{"compound": "SiO₂ glass of ordinary density modelled by the bond-switching method", "system": "reaction Si-O + H2O → Si-OH + H-O of one molecule with one Si-O bond, at one 1.62 Å bond picked as typical, with the attacked Si bonded to 4 O, and the leaving O to 2 Si at an angle of 157° to the bond", "method": "r2SCAN+rVV10", "remark": "not checked against measurements; the glass is a bond-switching model", "energy of the molecule beside the bond before it reacts (relative to the free gas and the empty glass) [eV]": -0.43}
{"compound": "diamond (C)", "system": "substitutional vanadium, charge +1, V relaxed off the site, no free-carrier scattering", "method": "r2SCAN + T-matrix and Boltzmann transport", "remark": "this method missed its lab check on dopants that give free carriers; rough, as it's largely extrapolated to long waves", "lattice thermal conductivity at 300 K (1e21 defects/cm³) [W/(m K)]": 193}
{"compound": "an adlayer of N(CH3)2 on Si-terminated hexagonal MoSi2(10-11)", "system": "1.07 nm² cell", "method": "rev-vdW-DF2", "remark": "not checked against measurements", "mean formation energy per adsorbate (0.9 per nm², against CH4(g), NH3(g) and H2(g)) [eV]": 0.80, "mean formation energy per adsorbate (1.9 per nm², against CH4(g), NH3(g) and H2(g)) [eV]": 0.90, "mean formation energy per adsorbate (2.8 per nm², against CH4(g), NH3(g) and H2(g)) [eV]": 1.00}
{"compound": "ZB InP", "system": "Au_In", "method": "DFT-HSE06", "remark": "this charge state isn't settled", "distance from the Au atom to its nearest neighbour, P (charge +1) [Å]": 2.41, "displacement of the Au atom from the lattice site (charge +1) [Å]": 0.09}
{"compound": "third intermediate in the aqueous cleavage of the Ge-O bond of GeCl3-OGeH3 (a cluster model of GeO2) by water", "system": "3 further explicit waters, in pure water, associative path; at this point: adduct", "method": "B3LYP-D4/C-PCM", "Ge-O distance (bond to the leaving group) [Å]": 1.961}
{"compound": "low-density amorphous InGaZnO₄ (5.24 g/cm³)", "system": "O atom (bonded to 1 In and 2 Zn at 1.85 to 2.04 Å), defect-free, quenched sample 4", "method": "r2SCAN with semicore states", "remark": "such values missed their lab check; a learned potential made the glass", "quadrupole coupling C_Q of ¹⁷O [MHz]": 4.37}
{"compound": "bare (1̄11) surface of monoclinic HfO₂", "system": "C atom (bonded to H and 2 C, and to Hf of the surface) of intact adsorbed acetylacetone (enol), coverage 0.76 per nm²", "method": "PBEsol ΔSCF on r2SCAN+rVV10 geometries", "remark": "not checked against measurements; at best metastable, as a reacted form is lower", "core-level C 1s binding-energy shift (relative to C bonded to H and 2 C in gaseous Hacac) [eV]": -0.76}
{"compound": "RuAl", "space_group": "Pm3̄m", "system": "unsupported 0.63-nm-thick nanosheet with (110) faces, made, 3 atomic layers, with 7.9 Cl atoms/nm² adsorbed in an ordered layer on the top face, 300 K, current along [001]", "method": "PBEsol on rescaled r2SCAN geometries", "remark": "not checked against measurements; functionals differ widely on its moments; the adsorbed atoms are so close that they probably repel and overlap", "ballistic conductance per width (Fermi level shifted by -0.2 eV) [G₀/nm]": 9.16, "ballistic conductance per width (Fermi level shifted by -0.1 eV) [G₀/nm]": 8.08, "ballistic conductance per width (Fermi level shifted by +0.1 eV) [G₀/nm]": 7.02, "ballistic conductance per width (Fermi level shifted by +0.2 eV) [G₀/nm]": 6.03}
{"compound": "elementary step CCHCHCCHC* + * → CHCCHCHC* + C* on Ir(111)", "method": "rev-vdW-DF2", "remark": "not checked against measurements", "reaction energy (each species adsorbed separately) [eV]": 0.17}
{"compound": "the reaction CHCCHC* → 2 CHC* on Cu(111)", "method": "harmonic transition-state theory on optB88-vdW//rev-vdW-DF2", "remark": "the same calculation in rev-vdW-DF2 missed its lab check on barriers", "log10 of the forward rate constant in s⁻¹ (200 °C)": 4.1, "log10 of the forward rate constant in s⁻¹ (300 °C)": 5.9, "log10 of the forward rate constant in s⁻¹ (400 °C)": 7.1, "log10 of the backward rate constant in s⁻¹ (300 °C, per site at unit coverages)": 6.8}
{"compound": "single gas-phase pair of neutral Mo and I atoms", "system": "lowest electronic state found, relative to the separate atoms", "method": "scalar-relativistic Hartree-Fock", "remark": "not checked against measurements", "interaction energy (0.35 Å apart) [eV]": 8593.8, "interaction energy (0.4 Å apart) [eV]": 5916.7, "interaction energy (0.45 Å apart) [eV]": 4264.2, "interaction energy (0.5 Å apart) [eV]": 3176.8, "interaction energy (0.6 Å apart) [eV]": 1833.4, "interaction energy (0.7 Å apart) [eV]": 1066.4}
{"compound": "diamond cubic Si", "space_group": "Fd3̄m", "system": "Cᵢ, in its lowest form at each charge", "lab value": "Si (Fd-3m): defect level above the valence band = 0.27 eV (for C, interstitial C, donor)", "method": "DFT-r2SCAN", "transition level above valence band (+1/0) [eV]": 0.11, "pressure coefficient of the transition level's height above the valence band (+1/0) [meV/GPa]": -11, "pressure coefficient of the transition level's depth below the conduction band (+1/0) [meV/GPa]": -7}
{"compound": "the aqueous conversion of [Ga(C2H4NO2)(H2O)4]²⁺ (octahedral, singlet, ligand bound by 1 amine N and 1 carboxyl O) to [Ga(C2H5NO2)(OH)(H2O)3]²⁺ (octahedral, singlet, ligand bound by 1 amine N and 1 carboxyl O, protonated at carboxyl O)", "system": "balanced by liquid water; ligand, in any protonation state: glycinate", "method": "PBE0-D3(BJ)/SMD//B3LYP-D4 with no outer waters", "remark": "not checked against measurements", "standard Gibbs energy change at 25 °C [kJ/mol]": 22.6}
{"compound": "a-Si₃N₄ with coverages of 4.3 nm⁻² for F and 4.3 nm⁻² for NH", "system": "etch step (*N)2SiF2 + HF(g) → (*N)SiF3 + *NH (HF breaking the Si-N back bond; once the site has reacted with 1 HF), at the Si that starts bonded to F at 1.58, F at 1.58, N at 1.72 and N at 1.74 Å, whose 1.72 Å bond breaks, 1.16 nm² cell", "method": "transition-state theory on RPBE//r2SCAN+rVV10", "remark": "r2SCAN+rVV10 missed its lab check on barriers; its edge-sharing tetrahedra may be unusually reactive; one patch of a glass that a learned potential made; one site of one small amorphous model; the surface is metastable, as it has a lower form", "log10 of the rate of crossing the barrier in s⁻¹ (from the gas at 1 Torr, per free site, 25 °C)": -14.4, "log10 of the rate of crossing the barrier in s⁻¹ (from the gas at 1 Torr, per free site, 250 °C)": -7.1, "log10 of the rate of crossing the barrier in s⁻¹ (from the gas at 1 Torr, per free site, 600 °C)": -3.2, "log10 of the rate constant of crossing the barrier in s⁻¹ (from the adsorbed state, 25 °C)": -6.7}
{"compound": "amorphous In-Ga-Zn-O (In:Ga:Zn = 2:2:1)", "system": "In atom (bonded to 6 O at 2.07 to 2.61 Å), defect-free, quenched sample 8", "method": "DFT-r2SCAN", "remark": "such values missed their lab check, which had only other elements; a learned potential made the glass", "quadrupole coupling C_Q of ¹¹⁵In [MHz]": -143, "field-gradient asymmetry η": 0.69}
{"compound": "gas-phase ligand exchange Pt(MeCp)(CH3)3 + SiH2Cl2 → Pt(MeCp)(CH3)2Cl + SiH2ClCH3", "method": "r2SCAN-D4//ωB97X-D3(BJ)", "remark": "not checked against measurements", "reaction enthalpy at 298 K [kJ/mol]": 9.7}
{"compound": "CH3NH2 adsorbed on Ru/Si-terminated CsCl-type RuSi(110)", "method": "r2SCAN+rVV10//rev-vdW-DF2", "remark": "the same calculation in rev-vdW-DF2 missed its lab check", "adsorption energy (negative if bound) [eV]": -1.28, "formation energy (against CH4(g), NH3(g) and H2(g)) [eV]": -0.13}
{"compound": "single gas-phase pair of neutral B and Ar atoms", "system": "lowest electronic state found", "method": "scalar-relativistic r2SCAN", "energy of the next electron configuration found above the lowest (3 Å apart) [eV]": 0.20}
{"compound": "previously adsorbate-free (110) face of rutile-structure SnO₂ loaded with 7.0 HCl per square nanometer", "system": "removal of one surface atom as SnCl4(g), 1.29 nm² cell", "method": "HSE06//r2SCAN+rVV10", "remark": "not checked against measurements; a rebuilt layer, which a real surface needn't reach; an upper bound; sensitive to the slab's thickness", "removal energy (at the easiest site found, with any ligands taken from the surface) [eV]": 2.61}
{"compound": "amorphous Si₂N₂O with 1.7 NH₂/nm², 3.4 OH/nm² and 3.4 NH/nm²", "system": "band of the O-H stretch of OH bonded to Si (the higher in wavenumber of 2 such; one mode per cell), 1.2 nm² cell", "method": "DFT-PBEsol", "remark": "not checked against measurements; one small patch, and a learned potential made the glass; rough, from few k-points", "infrared intensity (per cell, summed over both in-plane directions) [km/mol]": 210}
{"compound": "gaseous PdO2⁺", "system": "doublet, cation of: palladium dioxide", "method": "ωB97M-V//ωB97X-D3(BJ)", "remark": "spin-contaminated", "electronic energy of the sextet relative to the doublet [eV]": 0.34}
{"compound": "amorphous HfO₂ on single-layer WSe₂", "system": "Se atom (bonded to 3 W at 2.52 to 2.56 Å; 3.0 Å from the defect's centre; 1.8 Å into the monolayer WSe2 from the interface) at a Se vacancy (charge -2; 1.6 Å into the monolayer WSe2 from the interface) in a stack", "method": "HSE06 on HSE06+D3(BJ) geometries", "remark": "one small model of the interface", "intrinsic-atomic-orbital (IAO) charge of Se (ground state) [e]": -0.22}
{"compound": "surface reaction HCOOH_ads → COOH_ads + H_ads on Mo(110) with 5.3 × 10¹⁴ cm⁻² of preadsorbed Cl", "system": "1.12 nm² cell", "method": "harmonic transition-state theory on r2SCAN+rVV10//rev-vdW-DF2", "remark": "the same calculation in rev-vdW-DF2 missed its lab check on clean surfaces' barriers; the barrier may be too high, as the path starts above the reactants' lowest state; the layer rearranges into a higher form than its reference, and a lower one may exist; any barrier to entering the layer is left out", "log10 of the reaction probability per collision from the gas (300 °C, if the layer doesn't block it)": 0.0}
{"compound": "reaction CoOF₂(g) + e⁻ → CoOF⁻(g) + F(g)", "method": "CCSD(T)//ωB97X-D3(BJ)", "remark": "not checked against measurements; some of this molecule's thresholds have a large triples correction", "thermochemical threshold energy at 0 K [eV]": 0.22}
{"compound": "gaseous GeH(NMe2)⁺", "system": "doublet, cation of: (dimethylamido)hydridogermanium", "method": "ωB97X-D3(BJ)", "Hirshfeld charge on the Ge atom [e]": 0.69, "Hirshfeld charge on the lone H on the central Ge [e]": 0.05, "Hirshfeld charge on the dimethylamido ligand [e]": 0.25, "Hirshfeld spin population on the Ge atom": 0.76, "Hirshfeld spin population on the lone H on the central Ge": 0.16, "Hirshfeld spin population on the dimethylamido ligand": 0.09}
{"compound": "reaction AlCl(OH)(g) + e⁻ → AlCl⁺(g) + OH(g) + 2e⁻", "method": "B2GP-PLYP-D3(BJ)//ωB97X-D3(BJ)", "remark": "not checked against measurements", "thermochemical threshold energy at 0 K [eV]": 12.56}
{"compound": "A15 Mo₃Al", "system": "averaged over orientations, single crystal with fully diffuse surfaces", "method": "PBEsol + a Boltzmann size-effect model", "remark": "not checked against measurements; its bulk resistivity comes from a calculation that missed its lab check", "square-wire resistivity at 295 K (5 nm wide) [μΩ cm]": 47.1, "square-wire resistivity at 295 K (10 nm wide) [μΩ cm]": 32.6, "square-wire resistivity at 295 K (20 nm wide) [μΩ cm]": 25.4, "square-wire resistivity at 295 K (50 nm wide) [μΩ cm]": 21.4}
{"compound": "bond scission of adsorbed CH₂C(C)O that gives CHC(C)O* and H* on rhodium (211)", "method": "r2SCAN+rVV10//rev-vdW-DF2", "remark": "not checked against measurements; the slab's lower magnetic state isn't used", "reaction energy (each species adsorbed separately) [eV]": 0.09}
{"compound": "the gas-phase dissociative ionization e⁻ + IrOCl2 → IrCl2⁺ + O + 2 e⁻", "method": "CCSD(T)//ωB97X-D3(BJ)", "remark": "not checked against measurements; some of this molecule's thresholds have a large triples correction", "thermochemical threshold energy at 0 K [eV]": 14.28}
{"compound": "aqueous cleavage of the Si-O bond of Si(OH)2-O in the ring Si(OH)2O(Si(OH)2O)2 (a cluster model of strained SiO2) by acid hydrolysis with H3O⁺", "system": "3 further explicit waters, etchant at 1 mol/L, associative path", "method": "PBE0-D3(BJ)/SMD//B3LYP-D4", "remark": "this method missed its lab check; probably too high, as the hydronium must stay beside the bond", "Gibbs energy of the product complex relative to the separated reactants (25 °C) [kJ/mol]": 30.2}
{"compound": "Al(CH₂CHCH₂)I₂ on the mixed aluminum/cobalt-terminated CoAl (110) surface", "method": "optB88-vdW//rev-vdW-DF2", "remark": "the same calculation in rev-vdW-DF2 missed its lab check; an adsorbate has partly split; close to its periodic image, so may depend on the cell's size; some starts fell apart, so it may be short-lived", "adsorption energy (negative if bound) [eV]": -3.29, "formation energy (against Al(s), CH4(g), HI(g) and H2(g)) [eV]": -2.09}
{"compound": "aqueous cleavage of the Si-O bond of SiF2-O in the ring SiF2O(SiH2O)3 (a cluster model of SiO2) by F⁻", "system": "3 further explicit waters, etchant at 1 mol/L, associative path", "method": "ωB97M-V/SMD//B3LYP-D4", "remark": "this method missed its lab check; the change with temperature is unreliable", "Gibbs energy barrier at 80 °C (largest rise from the reactants or any minimum reached first) [kJ/mol]": 54.2, "log10 of the Eyring rate per bond in s⁻¹ (80 °C, 1 mol/L of etchant)": 4.9}